DFT results

[r2SCAN+D4] Al4SbPS3 [P-6m2], at 4 GPa: volume = 19.5 Å³ per atom
[DFT-PBE] ZrAl2PbO6 [R32]: density = 6.891 g/cm³, mean distance to the nearest neighbour = 1.992 Å, lattice constant a = 5.349 Å, lattice constant c = 13.08 Å, mean distance from the Pb site to its 12 nearest neighbours = 2.707 Å
[DFT-PBE] pyrochlore indium pyrosilicate, on the lattice of In2Ge2O7: theoretical smallest direct gap = 1.406 eV
[hybrid DFT (HSE06)] Cd2SeTe [P3m1], +3% biaxial strain in the (0001) plane: theoretical band gap = 1.06 eV
[WC] A15 PtMo3 [Pm-3n]: density of states within about 0.2 eV of the Fermi level = 1.012 states/eV per atom
[PET-OMat-S (machine-learned potential)] Zn2STe [R3m]: bulk modulus = 51 GPa
[DFT-PBEsol] SnNiCu2 [Amm2], +2% biaxial strain in the (001) plane: longest distance from Sn to its first shell of neighbours = 2.771 Å, strain normal to the (001) plane = -2.061 %
[r2SCAN+rVV10] MnMgS2 [P-4m2]: formation energy = -1.44 eV per atom
[DFT (LDA)] GaB3N2P2 [Pmm2], at 4 GPa: hole mass (harmonic mean over directions) = 0.321 m_e
[DFT-PBEsol] GeSi2O6 [C222], +2% biaxial strain in the (100) plane, other dimensions held (remark: doubtful): hole mass (harmonic mean over directions) = 2.904 m_e
[HSE06@PBE] GeSiO4 [C2/m], at 3 GPa: theoretical smallest direct gap = 5.110 eV
[DFT-PBE] Mo3WN4 [C2/m], -0.75% biaxial strain in the (001) plane: lattice constant a = 12.35 Å, lattice constant b = 2.836 Å, lattice constant c = 4.967 Å, density = 10.95 g/cm³, mean distance to the nearest neighbour = 2.163 Å, shortest distance from Mo to its first shell of neighbours = 2.168 Å
[HSE06@PBE] AlInPAs [Pmm2], -0.5% uniaxial strain along [001]: theoretical smallest direct gap = 1.841 eV
[PET-OMat-S (machine-learned potential)] VTiSi [R3m], at 3 GPa: volume = 15.4 Å³ per atom
[DFT (r2SCAN)] Hg6SSe2Te3 [P3m1]: volume = 32.0 Å³ per atom
[PBE+D3(BJ)] CuC2N2S2 [P-1], -1% biaxial strain in the (010) plane: density of states within about 0.2 eV of the Fermi level = 0.247 states/eV per atom, energy relative to the unstrained cell = 0.376 meV/atom, mean in-plane stress, positive in tension = -0.246 GPa